DFT results

MnP2 (Pnnm); r²SCAN; C44: 58.1 GPa; C55: 173 GPa; C66: 141 GPa
Mn4Ir2GaSi (P-4m2); r²SCAN; manganese 3d occupation number per atom: 5.6; occupied Mn 3d band center relative to the Fermi level: -3.23 eV; iridium 5d occupation number per atom: 8.1; occupied Ir 5d band center relative to the Fermi level: -3.57 eV; gallium 4s occupation number per atom: 1.3; occupied Ga 4s band center relative to the Fermi level: -7.83 eV
TlAgZn2Cl6 (C2/c); r2SCAN+rVV10; size of the Zn NMR quadrupolar coupling C_Q: 8.53 MHz; highest pure quadrupole resonance frequency of zinc: 2.42 MHz
CaBe2Ge2-type LaIr2Si2; r²SCAN; density of electronic states at ε_F: 0.54 per eV per atom
BaCaAuSi3 (Fmmm); r²SCAN; unscreened Drude plasma energy: 1.74 eV; unscreened plasma energy (minimum over polarisation directions): 1.40 eV; lowest plasmon frequency: 12.36 eV; solar absorptance of an opaque sample: 58 %; VLT (10 nm film): 26 %; hyperbolic spectral bandwidth Δ(ħω): 0.00 eV
InGa12Al6 (R-3m); r²SCAN; indium 5s occupation number per atom: 1.1; occupied In 5s band center relative to the Fermi level: -5.10 eV; indium 5p occupation number per atom: 1.7; occupied In 5p band center relative to the Fermi level: -3.39 eV; gallium 4s occupation number per atom: 1.1; occupied Ga 4s band center relative to the Fermi level: -5.79 eV
RbTlAsS3 (C2/m); r2SCAN+rVV10; shortest As–S bond length: 2.14 Å; shortest Tl–S bond length: 2.95 Å; shortest Rb–S bond length: 3.33 Å
Tl2AgYCl6 (P21/c); r2SCAN+rVV10; energy above the ground-state hull: 22 meV atom⁻¹; crystal binding energy relative to isolated atoms: 3.73 eV/atom; theoretical density: 4.92 g/cm³; heat of formation with spin-orbit effects included: -1.684 eV/atom